We ran transition-state theory on rev-vdW-DF2//r²SCAN+rVV10 (no better than guessing on published processes) on the initial uptake of tetrakis(ethylmethylamido)hafnium after the inhibitor (dimethylamino)trimethylsilane (100 Pa; a layer with a one-molecule gap in each cell wherever it stays) on clean copper (111) versus OH-terminated amorphous SiO2 (4.1 OH/nm²) (precursor at 10 Pa) (remark: this method missed its lab check on sticking probabilities; first steps on ideal surfaces, not a film's selectivity; one patch of a glass that a learned potential made; the slab has a lower form; this approach missed its lab check on selectivity; uptake on Cu(111) may be too high; uptake on SiO2 is rough) and found that its decadic logarithm of the uptake rate ratio r(Cu(111))/r(SiO2) at 150 °C is 10.0 and its decadic logarithm of the uptake rate ratio r(Cu(111))/r(SiO2) at 250 °C is 10.0.